{"formula": "aqueous [MoO2(C2H3O3)(OH)(H2O)]", "case": "distorted octahedral, singlet, ligand bound by 1 alcohol OH and 1 carboxyl O, protonated at coordinated alcohol O; ligand, in any protonation state: glycolate", "xc": "B3LYP-D4/C-PCM with no outer waters", "bond length from Mo to the ligand's carboxyl O [Å]": 2.030, "bond length from Mo to the ligand's alcohol OH [Å]": 2.309, "bond length from Mo to oxo [Å]": 1.701, "bond length from Mo to hydroxide [Å]": 1.901, "bond length from Mo to water [Å]": 2.391}